According to PBEsol, AlTiSc₂ (Fm-3m) has a mean atomic volume of 19.6 Å^3/atom.